Crystal; Space group; Case; Theory; Remark; Result
ZrReSi; P-62m; (10-10) facet; the study of adsorption in HSE06 (starting from r²SCAN's structures); -; H adsorption energy (HSE06) -1.323 eV
Cs3Tb2Br9; R-3c; -; r²SCAN+rVV10; -; "rigidity modulus 8 GPa; Young's modulus 20 GPa"
tetragonal Ru2Ge3; -; Cl in an interstitial position (Cl(i)); r²SCAN; may include the filling of a band, for that concentration alone, with the framework broken; E_bind (single Cl interstitial) -4.19 eV
BaCuBr3; Pnma; -; r²SCAN+rVV10; -; "rigidity modulus 11 GPa; Young's modulus 30 GPa"
TiRhAs; Pnma; -; r²SCAN; -; magnetization M 0.0 μ_B/atom
MgNi3Rh3P4; P-6m2; -; PBEsol; -; formation enthalpy -0.7 eV/atom
Na3CuI4; Pmn2_1; -; r²SCAN; -; V/N 39 Å³ per atom
Ni2Mn3O8; C2/m; -; r²SCAN+U; -; computed band gap 1.8 eV